Relaxed structures from a DFT study of the P vacancy at the P core of the 90° Shockley partial in InP (F-43m)

They can include metastable forms and reference structures, such as a clean host or a free molecule. Learned potentials proposed many of the starting structures, and made any amorphous part.

The defect in the dipole's cell (In288P287, net moment 1 μB), relaxed in r2SCAN:
575
Lattice="20.4103 -20.5032 0.021 22.9027 20.5032 -0.0398 0 0 16.707" pbc="T T T"
P 11.416 -10.69 0.015
In 21.09 -9.822 0.004
In 28.273 -9.809 0.002
P 21.148 -7.262 0.01
P 28.297 -7.261 0.022
In 8.955 -6.39 0.012
In 23.56 -6.392 0.008
In 30.695 -6.437 0.043
P 8.859 -3.828 0.015
P 23.718 -3.834 0.011
In 18.942 -2.987 0.006
In 26.132 -2.953 -0.002
P 19.362 -0.451 -0.004
P 3.562 -0.439 0.025
In 21.778 0.438 -0.011
P 22.069 2.988 0.006
P 29.336 2.971 0.021
P 15.005 3.11 -0.004
In 17.385 3.906 0.009
In 24.49 3.859 0.011
P 31.877 6.325 0.032
P 17.441 6.448 0.007
P 24.599 6.418 0.005
In 34.297 7.223 -0.02
In 12.658 7.277 -0.018
In 19.836 7.285 0.002
In 27.021 7.263 0.013
P 12.641 9.815 -0.017
P 19.842 9.836 -0.005
P 27.053 9.826 -0.006
In 15.025 10.682 0.002
In 22.238 10.695 -0.013
In 29.477 10.665 -0.002
P 14.967 13.238 0.011
P 29.444 13.233 -0.025
P 30.78 -3.89 0.078
In 8.173 0.438 0.07
In 31.814 3.735 0.1
In 33.176 -3.114 0.248
In 14.554 0.597 0.209
P 33.828 -0.651 0.919
In 12.065 0.601 1.482
P 35.928 -0.628 1.699
P 12.763 -3.729 1.936
In 12.677 -6.313 2.03
In 40.806 0.439 1.961
P 11.427 3.042 2.025
In 6.738 3.909 2.044
In 9.057 7.295 2.043
In 20.96 14.092 2.048
P 20.822 16.65 2.006
In 23.21 17.512 2.016
P 22.821 20.06 1.994
P 17.612 -17.512 2.055
In 20.022 -16.654 2.072
P 19.906 -14.099 2.083
P 27.076 -14.053 2.07
In 15.02 -13.277 2.088
In 22.311 -13.242 2.087
P 15.035 -10.694 2.088
P 22.283 -10.685 2.091
P 29.443 -10.672 2.087
In 31.856 -9.897 2.098
In 10.217 -9.782 2.109
In 17.462 -9.829 2.093
In 24.681 -9.817 2.096
P 31.845 -7.367 2.106
P 17.521 -7.26 2.101
P 24.719 -7.265 2.101
P 10.236 -7.191 2.099
In 19.951 -6.405 2.099
In 27.118 -6.412 2.105
P 27.217 -3.859 2.106
P 5.224 -3.828 2.093
P 20.107 -3.844 2.109
In 36.501 -3.132 2.056
In 22.539 -2.969 2.096
In 29.61 -3.026 2.136
In 7.644 -2.929 2.138
In 15.294 -2.931 2.066
P 29.973 -0.485 2.09
P 15.911 -0.441 2.126
P 22.923 -0.425 2.095
In 4.768 0.431 2.12
In 18.29 0.425 2.121
In 25.359 0.453 2.056
P 4.383 2.977 2.063
P 18.51 2.982 2.096
P 25.691 2.999 2.103
In 35.514 3.704 2.06
In 28.144 3.833 2.123
In 20.906 3.852 2.102
In 13.789 3.953 2.058
P 35.5 6.306 2.06
P 21.007 6.409 2.092
P 28.235 6.399 2.104
P 13.838 6.485 2.087
In 30.676 7.22 2.127
In 16.243 7.282 2.088
In 23.41 7.277 2.096
P 16.233 9.829 2.083
P 23.438 9.838 2.079
P 30.708 9.806 2.09
In 18.629 10.67 2.078
In 25.849 10.693 2.082
P 18.574 13.222 2.054
P 25.812 13.256 2.06
In 28.231 14.11 2.069
In 34.23 -6.551 2.194
P 33.006 2.865 2.242
P 7.22 -0.388 2.256
P 34.172 -4.024 2.364
In 32.288 0.403 2.669
P 12.33 -0.428 3.858
In 37.093 0.424 3.917
P 39.576 -0.437 4.009
P 37.711 -3.905 4.147
In 11.645 -2.895 4.091
In 1.107 0.43 4.114
In 28.81 0.426 4.137
P 14.923 2.977 4.129
P 36.845 2.965 4.119
P 7.869 3.106 4.142
In 39.281 3.833 4.104
In 10.259 3.945 4.122
P 10.252 6.483 4.127
P 22.168 13.236 4.137
In 24.57 14.09 4.141
P 24.429 16.647 4.111
In 19.64 17.526 4.093
P 21.214 -17.521 4.163
In 23.611 -16.66 4.175
P 16.273 -14.109 4.169
P 23.499 -14.107 4.177
In 18.692 -13.25 4.172
In 25.891 -13.244 4.177
P 11.423 -10.689 4.19
P 18.676 -10.689 4.177
P 25.849 -10.696 4.183
In 28.245 -9.864 4.18
In 13.835 -9.777 4.169
In 21.089 -9.831 4.181
P 21.14 -7.272 4.186
P 28.246 -7.327 4.191
P 13.866 -7.189 4.153
In 30.66 -6.594 4.197
In 16.317 -6.37 4.187
In 23.546 -6.401 4.188
In 9.031 -6.254 4.19
P 30.628 -4.075 4.193
P 16.439 -3.805 4.2
P 23.685 -3.846 4.193
P 9.066 -3.641 4.194
In 3.93 -2.999 4.165
In 18.912 -2.969 4.195
In 26.091 -2.981 4.195
P 3.516 -0.455 4.151
P 26.422 -0.433 4.194
In 14.727 0.404 4.206
In 21.789 0.437 4.22
P 29.348 2.949 4.226
P 22.083 2.988 4.193
In 17.315 3.836 4.172
In 24.502 3.859 4.196
P 31.878 6.344 4.243
P 17.404 6.395 4.175
P 24.615 6.422 4.185
In 19.804 7.249 4.177
In 34.308 7.224 4.157
In 12.65 7.292 4.178
In 27.036 7.28 4.191
P 12.64 9.826 4.182
P 19.823 9.805 4.162
P 27.078 9.85 4.171
In 15.054 10.604 4.197
In 22.219 10.677 4.163
In 29.508 10.708 4.177
P 15.036 13.136 4.229
P 29.511 13.297 4.153
In 17.395 14.044 4.157
P 19.357 -0.435 4.26
In 31.846 3.765 4.335
In 32.923 -3.138 4.433
In 8.345 0.589 4.379
P 32.242 -0.659 5.121
In 10.838 0.593 5.632
P 30.196 -0.629 6.021
P 36.164 -0.507 6.058
In 40.821 0.434 6.108
P 17.592 -17.518 6.241
P 5.193 -3.853 6.247
In 36.518 -3.053 6.22
P 4.37 2.98 6.248
P 11.43 3.036 6.179
In 13.819 3.864 6.229
P 13.831 6.418 6.25
P 35.558 6.396 6.246
In 9.058 7.288 6.224
P 18.597 13.192 6.233
P 25.795 13.242 6.233
In 20.972 14.092 6.226
In 28.212 14.093 6.23
P 20.841 16.65 6.185
In 23.223 17.519 6.201
P 22.85 20.07 6.169
In 20.008 -16.663 6.254
P 19.899 -14.105 6.265
P 27.076 -14.064 6.278
In 15.07 -13.228 6.261
In 22.306 -13.249 6.269
P 15.054 -10.659 6.255
P 22.277 -10.691 6.273
P 29.446 -10.674 6.269
In 31.852 -9.871 6.296
In 10.218 -9.787 6.28
In 17.48 -9.816 6.266
In 24.676 -9.826 6.271
P 17.533 -7.255 6.264
P 24.71 -7.274 6.279
P 31.844 -7.336 6.308
P 10.234 -7.195 6.274
In 34.244 -6.551 6.328
In 19.959 -6.403 6.275
In 27.113 -6.44 6.284
In 12.674 -6.311 6.265
P 27.198 -3.89 6.289
P 20.111 -3.846 6.277
P 12.746 -3.722 6.273
In 29.597 -3.124 6.277
In 22.538 -2.974 6.289
In 7.604 -2.932 6.253
In 15.257 -2.919 6.312
P 6.969 -0.443 6.298
P 22.954 -0.435 6.31
In 4.599 0.422 6.276
In 18.133 0.433 6.34
In 25.369 0.458 6.324
P 18.481 2.98 6.27
P 25.693 3.004 6.294
In 20.89 3.84 6.275
In 28.14 3.845 6.295
In 35.645 3.834 6.262
In 6.74 3.893 6.251
P 20.995 6.402 6.268
P 28.234 6.407 6.286
In 16.231 7.241 6.271
In 30.677 7.223 6.331
In 23.401 7.267 6.268
P 16.243 9.785 6.286
P 23.427 9.829 6.255
P 30.707 9.808 6.275
In 18.635 10.644 6.253
In 25.84 10.68 6.256
P 34.213 -4.016 6.397
P 15.663 -0.379 6.433
P 33.228 2.933 6.419
In 33.885 0.461 6.719
P 10.559 -0.443 8.004
In 37.385 0.406 8.101
P 39.767 -0.455 8.245
P 21.211 -17.522 8.348
P 13.896 -7.234 8.333
P 37.722 -3.944 8.283
In 3.954 -2.988 8.344
In 11.269 -2.911 8.257
P 26.688 -0.434 8.322
In 1.081 0.425 8.346
In 29.195 0.414 8.316
P 36.874 2.928 8.334
P 7.932 2.983 8.311
P 15 3.108 8.342
In 39.281 3.846 8.311
In 10.284 3.917 8.263
P 10.249 6.458 8.306
In 34.302 7.22 8.347
In 12.651 7.269 8.332
P 27.05 9.82 8.349
In 22.231 10.696 8.342
P 29.439 13.235 8.328
P 22.175 13.254 8.325
In 17.399 14.017 8.317
In 24.58 14.104 8.322
P 24.444 16.662 8.3
In 19.654 17.493 8.283
In 23.606 -16.656 8.354
P 16.279 -14.096 8.353
P 23.508 -14.098 8.359
In 18.697 -13.24 8.357
In 25.892 -13.199 8.354
P 11.419 -10.692 8.371
P 18.678 -10.678 8.359
P 25.876 -10.651 8.36
In 13.841 -9.811 8.353
In 21.092 -9.82 8.362
In 28.278 -9.804 8.355
P 21.146 -7.26 8.367
P 28.311 -7.254 8.369
In 8.95 -6.384 8.361
In 16.34 -6.399 8.36
In 23.558 -6.392 8.371
In 30.712 -6.408 8.385
P 30.8 -3.851 8.391
P 8.851 -3.823 8.354
P 16.494 -3.841 8.361
P 23.712 -3.833 8.376
In 18.947 -2.984 8.378
In 26.124 -2.956 8.38
P 3.515 -0.448 8.403
P 19.369 -0.446 8.39
In 8.175 0.41 8.352
In 21.795 0.435 8.396
P 22.069 2.987 8.371
P 29.406 2.959 8.356
In 17.378 3.906 8.362
In 24.491 3.856 8.379
P 31.899 6.278 8.409
P 17.437 6.447 8.366
P 24.596 6.415 8.364
In 19.83 7.286 8.357
In 27.02 7.255 8.374
P 12.641 9.808 8.354
P 19.835 9.837 8.354
In 15.045 10.62 8.372
In 29.473 10.668 8.356
P 15.017 13.16 8.402
In 33.235 -3.119 8.55
In 31.912 3.663 8.53
In 14.554 0.597 8.559
P 34.001 -0.652 9.067
In 12.035 0.625 9.766
P 36.033 -0.662 9.991
P 12.746 -3.712 10.292
P 17.615 -17.511 10.432
In 20.024 -16.651 10.439
P 19.909 -14.096 10.444
P 27.087 -14.06 10.43
In 15.018 -13.288 10.444
In 22.313 -13.235 10.445
P 15.037 -10.702 10.444
P 22.292 -10.679 10.448
P 29.447 -10.66 10.443
In 17.463 -9.83 10.449
P 10.234 -7.193 10.446
In 12.672 -6.302 10.387
P 5.215 -3.828 10.445
In 36.54 -3.169 10.379
In 15.281 -2.941 10.425
In 40.804 0.44 10.393
P 4.396 2.981 10.419
P 11.428 3.06 10.35
In 35.497 3.662 10.434
In 6.758 3.897 10.369
In 13.791 3.965 10.397
P 35.504 6.276 10.414
P 20.998 6.412 10.449
P 13.839 6.492 10.44
In 9.063 7.304 10.388
P 23.432 9.84 10.434
P 30.708 9.799 10.44
In 18.631 10.673 10.443
In 25.844 10.693 10.434
P 18.577 13.224 10.434
P 25.806 13.256 10.414
In 20.962 14.093 10.416
In 28.224 14.11 10.418
P 20.826 16.649 10.394
In 23.213 17.514 10.39
P 22.817 20.06 10.397
In 31.851 -9.859 10.455
In 10.217 -9.786 10.461
In 24.691 -9.809 10.452
P 17.528 -7.26 10.459
P 24.737 -7.257 10.455
P 31.839 -7.323 10.468
In 34.238 -6.552 10.533
In 19.959 -6.402 10.46
In 27.137 -6.399 10.456
P 20.13 -3.84 10.473
P 27.254 -3.849 10.462
In 22.567 -2.961 10.474
In 29.647 -3.002 10.49
In 7.641 -2.949 10.477
P 30.174 -0.497 10.472
P 15.862 -0.441 10.508
P 23.023 -0.424 10.467
In 4.753 0.434 10.463
In 18.254 0.427 10.495
In 25.507 0.427 10.453
P 18.496 2.983 10.453
P 25.715 2.987 10.453
In 28.171 3.798 10.467
In 20.895 3.855 10.459
P 28.247 6.374 10.45
In 30.685 7.211 10.474
In 16.246 7.279 10.454
In 23.402 7.279 10.45
P 16.239 9.822 10.47
P 7.223 -0.401 10.565
P 33.067 2.646 10.648
P 34.209 -4.033 10.666
In 32.646 -0.03 11.135
P 12.177 -0.393 12.208
In 36.945 0.379 12.316
In 11.611 -2.903 12.447
P 39.483 -0.438 12.401
In 10.304 3.97 12.446
P 21.234 -17.513 12.523
In 23.628 -16.642 12.527
P 16.265 -14.12 12.527
P 23.515 -14.089 12.532
In 18.684 -13.252 12.529
In 25.908 -13.219 12.528
P 11.423 -10.701 12.541
P 18.68 -10.69 12.532
P 25.882 -10.664 12.536
In 13.832 -9.783 12.521
In 21.095 -9.825 12.536
In 28.276 -9.8 12.534
P 21.163 -7.265 12.54
P 28.307 -7.252 12.543
P 13.865 -7.192 12.503
In 16.318 -6.374 12.542
In 23.573 -6.385 12.546
In 9.028 -6.276 12.538
P 37.676 -3.885 12.534
P 9.054 -3.663 12.538
In 3.937 -2.999 12.524
In 18.915 -2.97 12.547
In 33.06 -2.664 12.546
P 3.539 -0.451 12.519
In 1.121 0.436 12.498
P 36.833 2.936 12.491
P 14.903 2.986 12.481
P 22.085 2.987 12.537
P 7.913 3.128 12.498
In 17.306 3.836 12.531
In 39.264 3.82 12.471
In 24.507 3.855 12.537
P 17.401 6.395 12.541
P 24.614 6.419 12.529
P 10.26 6.502 12.479
In 34.308 7.209 12.503
In 12.658 7.315 12.526
In 19.8 7.253 12.535
In 27.037 7.271 12.528
P 12.639 9.849 12.532
P 19.824 9.809 12.526
P 27.077 9.843 12.516
In 22.22 10.68 12.522
In 29.503 10.707 12.521
P 22.17 13.238 12.503
P 29.505 13.295 12.501
In 17.377 14.066 12.524
In 24.572 14.092 12.5
P 24.435 16.65 12.48
In 19.611 17.535 12.467
In 30.709 -6.414 12.553
P 30.797 -3.874 12.556
P 16.442 -3.808 12.552
P 23.752 -3.829 12.555
In 26.174 -2.955 12.577
P 19.364 -0.435 12.605
P 26.656 -0.425 12.583
In 14.641 0.425 12.561
In 21.806 0.434 12.552
In 29.145 0.399 12.633
P 29.365 2.959 12.585
In 31.849 3.724 12.623
P 31.888 6.314 12.574
In 15.046 10.644 12.567
P 15.01 13.181 12.607
In 8.257 0.619 12.673
In 10.967 0.63 14.17
P 35.811 -0.498 14.428
In 40.768 0.426 14.477
P 22.819 20.074 14.529
P 17.596 -17.519 14.597
In 20.012 -16.659 14.607
P 19.903 -14.1 14.617
P 27.089 -14.053 14.626
In 15.037 -13.26 14.613
In 22.31 -13.236 14.62
P 15.043 -10.683 14.605
P 22.294 -10.676 14.624
P 29.453 -10.656 14.621
In 10.218 -9.791 14.627
In 17.47 -9.83 14.617
In 24.694 -9.796 14.619
In 31.853 -9.836 14.639
P 17.534 -7.266 14.614
P 31.827 -7.299 14.65
P 10.234 -7.198 14.626
P 24.756 -7.239 14.631
In 19.962 -6.408 14.623
In 27.163 -6.37 14.635
In 12.673 -6.316 14.613
P 20.123 -3.851 14.622
P 5.209 -3.848 14.604
P 12.742 -3.722 14.615
In 7.63 -2.966 14.609
In 22.553 -2.975 14.627
In 36.423 -3.012 14.582
P 22.977 -0.436 14.631
In 4.657 0.44 14.613
In 25.4 0.449 14.62
P 4.396 2.992 14.597
P 18.477 2.977 14.62
P 25.689 3.002 14.633
P 11.422 3.093 14.55
In 20.889 3.839 14.619
In 35.569 3.753 14.607
In 6.762 3.906 14.622
In 13.843 3.883 14.596
In 28.13 3.855 14.642
P 35.523 6.338 14.596
P 13.83 6.433 14.601
P 20.998 6.401 14.619
P 28.23 6.415 14.629
In 30.672 7.229 14.645
In 9.068 7.305 14.58
In 16.231 7.261 14.631
In 23.405 7.266 14.616
P 16.238 9.808 14.645
P 23.433 9.828 14.606
P 30.705 9.812 14.614
In 18.632 10.659 14.612
In 25.846 10.679 14.603
P 18.584 13.209 14.597
P 25.805 13.242 14.585
In 20.963 14.1 14.586
In 28.221 14.093 14.584
P 20.823 16.659 14.552
In 23.21 17.525 14.561
In 34.178 -6.39 14.651
P 27.346 -3.815 14.656
P 34.059 -3.826 14.666
In 15.255 -2.918 14.657
In 29.769 -2.937 14.664
P 30.536 -0.455 14.692
P 7.065 -0.446 14.663
In 18.108 0.431 14.669
P 33.123 2.851 14.741
P 15.627 -0.373 14.764
In 33.32 0.303 15.141
P 10.543 -0.465 16.444
In 37.185 0.38 16.412
P 37.651 -3.91 16.641
In 11.285 -2.947 16.618
P 39.622 -0.448 16.576
In 29.064 0.418 16.614
P 24.456 16.663 16.645
In 19.598 17.508 16.629
P 21.221 -17.523 16.691
In 23.613 -16.654 16.705
P 16.266 -14.104 16.703
P 23.509 -14.097 16.705
In 18.687 -13.245 16.706
In 25.889 -13.194 16.702
P 18.674 -10.682 16.71
P 25.871 -10.649 16.709
In 13.839 -9.815 16.699
P 13.896 -7.24 16.678
In 16.338 -6.402 16.705
P 16.49 -3.844 16.703
In 3.965 -2.987 16.7
P 26.589 -0.419 16.693
In 1.116 0.426 16.67
P 36.844 2.925 16.675
P 7.932 3 16.689
In 39.261 3.837 16.651
In 10.285 3.932 16.668
P 10.253 6.469 16.665
P 22.183 13.253 16.672
In 17.367 14.046 16.669
In 24.587 14.104 16.673
